{"formula": "monoclinic Zn2Ga2Al3", "sg": "C2/m, monoclinic", "case": "(100)-oriented surface, 5.7 Å film", "xc": "BLYP", "electron work function [eV]": 3.66}
{"formula": "rhombohedral Ag2CuAl2", "sg": "R-3m, rhombohedral", "case": "(10-11)-oriented surface, 7.4 Å film", "xc": "DFT-LDA", "electron work function [eV]": 4.30}